Crystal & Symmetry & System & Theory & Result \\
\hline
CrNaO$_{6}$Si$_{2}$ pyroxene & - & for T = 300 K & r2SCAN+U & lattice component of thermal conductivity (κ$_{l}$) 9.5 W/m·K; phonon thermal conductivity of the isotopically pure crystal 9.5 W/m·K; lattice thermal conductivity at a grain size of 100 nm 6.2 W/m·K; phonon thermal diffusivity 3.7 mm²/s; C$_{V}$ 2.59 MJ/(m³ K); heat-capacity-weighted anharmonic phonon linewidth as a percentage of frequency 1.2 \\
CrMgS$_{4}$Sc & #74 & for T = 300 K & DFT (r2SCAN) & lattice thermal conductivity κ$_{L}$ in the a direction 14 W/m·K; lattice thermal conductivity κ$_{l}$ in the b direction 13 W/m·K; phonon thermal conductivity parallel to c 13 W/m·K \\
O$_{9}$Rb$_{2}$Si$_{4}$ & #176 & for T = 600 K & DFT (r2SCAN) & lattice component of thermal conductivity (κ$_{l}$) 3.1 W/m·K; phonon thermal conductivity of the isotopically pure crystal 3.2 W/m·K; lattice thermal conductivity at a grain size of 100 nm 2.8 W/m·K; phonon thermal diffusivity 1.1 mm²/s; C$_{V}$ 2.86 MJ/(m³ K); heat-capacity-weighted anharmonic phonon linewidth as a percentage of frequency 2.9 \\
Li3LaAs2 & P-3m1 & at 300 K & DFT (r2SCAN) & lattice component of thermal conductivity (κ$_{l}$) 3.4 W/m·K; phonon thermal conductivity of the isotopically pure crystal 3.5 W/m·K; lattice thermal conductivity at a grain size of 100 nm 2.6 W/m·K; phonon thermal diffusivity 1.8 mm²/s; C$_{V}$ 1.92 MJ/(m³ K); heat-capacity-weighted anharmonic phonon linewidth as a percentage of frequency 2.9 \\